Simulation summary

Compound & Symmetry & Case & Method & Remark & Surface energy [J/m²] \\
\hline
(100) CsSrCl$_{3}$ surface & P4/mbm & 11.6 Å film & HSE12s & doubtful: it includes the strain energy of another functional's geometry & 0.24 \\